Calculations on a shorted capacitor of wurtzite Al0.67Sc0.33N (0001) between Ru(0001) electrodes (8 cation planes thick, ordered alloy with zigzag chains of the rarer cation, hcp Ru strained to fit the film, abrupt single-domain model, with 1/3 N removed for each outermost cation at its top interface, polarized away from the top interface, planes counted from the interface that the polarization points away from) with r2SCAN+rVV10 (remark: not checked against measurements) yield a mean cation Bader charge in cation plane 1 of 2.03 e, a mean cation Bader charge in cation plane 2 of 2.23 e, a mean cation Bader charge in cation plane 3 of 2.23 e, a mean cation Bader charge in cation plane 4 of 2.23 e, a mean cation Bader charge in cation plane 5 of 2.23 e and a mean cation Bader charge in cation plane 6 of 2.23 e. Calculations on a wurtzite-type Ga0.67Sc0.33N(0001) capacitor with Al-terminated NiAl(001) electrodes at zero bias (film 8 cation planes thick, ordered alloy with zigzag chains of the rarer cation, CsCl-type NiAl electrodes strained to fit it, ideal sharp interfaces, uniformly polarized single domain, first plane at the interface the polarization points away from) with r2SCAN+rVV10 (remark: not checked against measurements) yield a mean cation Bader charge in cation plane 1 of 1.67 e, a mean cation Bader charge in cation plane 2 of 1.69 e, a mean cation Bader charge in cation plane 3 of 1.69 e, a mean cation Bader charge in cation plane 4 of 1.70 e, a mean cation Bader charge in cation plane 5 of 1.70 e and a mean cation Bader charge in cation plane 6 of 1.69 e.